Computed values

We ran PBE0-D3(BJ)//ωB97X-D3(BJ) on the InH + Cl⁻ channel of DEA to gaseous InHCl (remark: not checked against measurements) and found that its thermodynamic energy threshold E_thr at 0 K is -0.74 eV.
We ran CCSD(T)//ωB97X-D3(BJ) on the GaF(OH) + F⁻ channel of DEA to gaseous GaF2(OH) (remark: not checked against measurements) and found that its thermodynamic energy threshold E_thr at 0 K is 2.00 eV.
We ran ωB97M-V//ωB97X-D3(BJ) on the gas-phase dissociative ionization e⁻ + PHCl2 → PCl2⁺ + H + 2 e⁻ (remark: not checked against measurements) and found that its thermodynamic energy threshold E_thr at 0 K is 11.56 eV.
We ran B2GP-PLYP-D3(BJ)//ωB97X-D3(BJ) on the gas-phase dissociative electron attachment e⁻ + NiCpF → NiF⁻ + Cp (remark: not checked against measurements; a ground state's spin is unsure) and found that its thermodynamic energy threshold E_thr at 0 K is 2.24 eV.